compound  space group  system  theory  result
LiAgAl2S4  I-4  -  r2SCANh  theoretical least direct gap 4.23 eV; theoretical band gap with spin-orbit coupling 3.95 eV; density 3.01 g/cm³; energy above competing phases 0 meV/atom
K2MnV2O7  P-421m  (001) surface  r2SCAN+U  ionization potential 3.5 eV
Li2BON(111) slab  Pmmn  -  r2SCAN  surface energy 0.4 J/m²
MgAlON  Pca2_1  -  r2SCAN  volume 11 Å³ per atom
CaNb2S6  P1  -  r2SCAN  volume 22 Å³ per atom
BaCaSn2Sb4  I4/mmm  -  r2SCAN  density 6.06 g/cm³; energy above competing phases 224 meV/atom; cohesive energy 3.01 eV/atom; states at Fermi level 0.39 per eV per atom
MnRuO3(SO4)  C222_1  -  r2SCAN+U+rVV10  formation energy -1.4 eV per atom
NiPd2F6  P2_1/c  -  r2SCAN+U  density 5.57 g/cm³; energy above competing phases 55 meV/atom